crystal  symmetry  system  theory  remark  magnetic moment [μB per atom]  measured
Mn3GeO4  Cm  -  DFT-PBE  -  1.71  -
Cr3S4  -  two-dimensional (2D) nanosheet, with the lattice vectors of Cr3Se4  WC  -  1.43  -
α-manganese sulfide  Fm-3m  (001) in-plane biaxial strain of -1.2%  rev-vdW-DF2  not the ground state  2.11  -
Mn2FeCo  P4/mmm  -  optB88-vdW  -  1.76  -
FePdCo2  I4/mmm  (001) in-plane biaxial strain of -2.4%  DFT (LDA)  -  1.58  -
Fe2Sn  Cmmm  -  r2SCAN+rVV10  -  0.00  -
β-cobalt  -  -  WC  -  1.62  saturation moment per atom = 1.7 μB (close-packed cubic)
MnGeS3  R3  -  DFT-PBE  not the ground state  0.01  -
Ti2CrN3  P-3m1  ε_[0001] = +3%, uniaxial  DFT-PBE  -  0.39  -
beta-chromium arsenate  -  -  PBE+U  -  0.50  -
ScCrH2  Pmmm  uniaxial ε_[001] = +2%, ε_⊥ = 0  DFT-r2SCAN  -  0.60  -
RuFeCTe  Pmn21  -  DFT-HSE06  -  0.00  -